beta-tetraphosphorus pentasulfide (+3.6% shear, axes [100] and [010]) was studied in r²SCAN+D3(BJ) (remark: doubtful), where its hole conductivity effective mass (directional harmonic mean) equals 1.440 m_e.